DFT results

| crystal | symmetry | system | functional | result |
|---|---|---|---|---|
| HfRhNiCu | No. 47 | -0.8% biaxial strain in the (001) plane | WC | density of states within about 0.2 eV of the Fermi level 0.299 states/eV per atom; mean Fermi velocity 2.842 10⁵ m/s; energy relative to the unstrained cell 1.752 meV/atom; mean in-plane stress, positive in tension -2.716 GPa |
| MoPtAl2 | No. 123 | - | HSEsol+SOC | density of states within about 0.2 eV of the Fermi level 0.437 states/eV per atom; mean Fermi velocity 3.184 10⁵ m/s |
| kotulskite (palladium monotelluride) | No. 194 | +1% biaxial strain in the (0001) plane | LDA | density of states within about 0.2 eV of the Fermi level 0.506 states/eV per atom; mean Fermi velocity 5.949 10⁵ m/s; energy relative to the unstrained cell 2.287 meV/atom; mean in-plane stress, positive in tension 1.893 GPa |
| CaAuAl | No. 129 | - | r2SCAN+SOC | density of states within about 0.2 eV of the Fermi level 0.478 states/eV per atom |